Computed values

MnRhP (space group No. 62) / PBEsol+DMFT / largest screened d-shell local moment in the paramagnetic phase: 2.996 Bohr magnetons / highest instantaneous on-site magnetic moment of the d electrons: 3.285 Bohr magnetons
CsGaH4 (space group No. 62), Sn_Ga defect, dopant: Sn, 25% / DFT (r2SCAN) / ⟨dNN⟩ (dopant site, 4-fold coordination): 2.146 Å / change in average atomic volume: 3.508 %
PtPd4InGe (space group No. 123), Co_Pt defect, site fraction 1/4 / DFT (r2SCAN) (remark: doubtful) / electronic DOS in a window of about ±0.4 eV centered on the Fermi energy: 0.332 states/eV per atom / spin polarization P close to the Fermi level: -11.13 %
(100) MgNiP surface (space group No. 129), film 9.4 angstroms in thickness / DFT (LDA) (remark: doubtful: it includes the strain energy of another functional's geometry) / γ_surf: 1.31 J m-2
CdZn2STeSe (space group No. 24) / PET-OMat-S (machine-learned potential) / isotropic aggregate VS: 1.968 km s⁻¹ / Debye temperature from elastic wave velocities: 229.0 K
ordered VMoGe1.5Si2.5 (space group No. 38), W_V defect (next to 3 Ge and 7 Si), site fraction 1/6 / DFT (r2SCAN) / cell length a: 9.110 Å / unit-cell parameter b: 4.558 Å / c-axis length: 7.927 Å / ⟨dNN⟩ (dopant site, 10-fold coordination): 2.643 Å / change in average atomic volume: 0.440 %
Cu2ZrS3, sheet / GAM / E_vac − E_VBM: 5.35 eV
(010) ordered BaSe0.5Te0.5 surface (space group No. 59), film 13.5 angstroms in thickness / SCAN+rVV10 (remark: doubtful: it includes the strain energy of another functional's geometry) / γ_surf: 0.37 J m-2